Simulation summary

InGaZnO4 (amorphous, low density, 5.24 g/cm³), In atom (bonded to 6 O at 2.05 to 2.56 Å), non-defective cell, melt-quench realization 5 by DFT (r2SCAN) (remark: such values missed their lab check, which had only other elements; a learned potential made the glass) → ¹¹⁵In quadrupolar coupling constant C_Q -250 MHz, η_Q 0.52